Computed values

At the r²SCAN level, the (101) face of monoclinic ScTi8O6 in P2/c shows a work function of 3.40 eV.
According to PBEsol, the (10-17) surface of TiNbN2 in R-3m has a work function of 2.82 eV.
At the r²SCAN level, the (111) face of orthorhombic HfNiB2 in Cmcm (no spin) shows a work function of 4.11 eV.
At the PBEsol level, the (109) face of tetragonal YNi3P3 in I4/mmm (no spin) shows a work function of 4.29 eV.
According to r²SCAN, the (301) face of tetragonal Pt8Be in I4/mmm has a work function of 5.56 eV.
According to r²SCAN, the (110) surface of Fe3Al in P4/mmm has a work function of 4.76 eV.
At the PBEsol level, the (211) face of cubic Pt2HfIn in Fm-3m shows a work function of 4.21 eV.
According to r²SCAN, the (11-20) face of trigonal IrPd8Au3Sb12 in P-31m has a work function of 4.63 eV.
According to r²SCAN, the (20-21) face of hexagonal Mo2N in P6_3/mmc has a work function of 4.56 eV. Experimentally, Mo2N (phase not stated) has a work function of 5.33 eV.
At the r2SCAN+rVV10 level, the (010) surface of CuMgZnTe3 in P-1 shows a work function of 5.65 eV.
At the r²SCAN level, the (0001) face of hexagonal WIr6 in P6_3/m shows a work function of 5.51 eV.
At the r²SCAN level, the (10-12) face of hexagonal Ta3SiC2 in P6_3/mmc shows a work function of 3.96 eV.
At the r²SCAN level, the (100) face of cubic ZrIr2Zn in Fm-3m shows a work function of 4.02 eV.
At the r²SCAN level, the (311) face of cubic Y2RuAl in Fm-3m shows a work function of 3.10 eV.
At the r²SCAN level, the (101) surface of SrIrGa4 in Pmma shows a work function of 3.18 eV.
At the r²SCAN level, the (10-13) face of hexagonal HfTaN2 in P6_3/mmc shows a work function of 3.14 eV.